Task: estimate the PBEsol result for an orthorhombic La3GeS2(0 0 1) slab (Immm, orthorhombic) (6.3 Å film).
Answer: specific surface energy 1.0 J/m^2

Task: estimate the PBEsol result for a monoclinic In5Pt(1 0 0) slab (P2_1/m, monoclinic) (8.3 Å film).
Answer: specific surface energy 0.7 J/m^2

Task: estimate the HSE06 result for a tetragonal AuCo2Zr2(1 0 1) slab (P4/mbm, tetragonal) (10.3 Å film) (remark: doubtful: it includes the strain energy of another functional's geometry).
Answer: specific surface energy 2.0 J/m^2

Q: What does MS0 give for an orthorhombic Cu2Y3(1 0 0) slab (Cmmm, orthorhombic) (6.6 Å film) (remark: doubtful: it includes the strain energy of another functional's geometry)?
A: The specific surface energy is 1.2 J/m^2.